{"compound": "gas-phase reaction SeH(NiPr2) → SeH(NHiPr) + propene", "method": "r2SCAN-D4//PBE0-D3(BJ)", "remark": "not checked against measurements", "ΔH_298K for the reaction [kJ mol⁻¹]": 66.4}
{"compound": "H2SO4-assisted hydrolysis of the Si–N bond in the silicon nitride cluster model Si(OH)3-N(SiH3)2 in aqueous solution", "system": "with 3 extra water molecules treated explicitly, 1 mol L⁻¹ preassembled etchant, via an associative pathway", "method": "ωB97M-V/SMD//B3LYP-D4", "remark": "this method missed its lab check", "relative Gibbs energy of the post-reaction complex (25 °C, separated reactants as zero) [kJ mol⁻¹]": 2.1}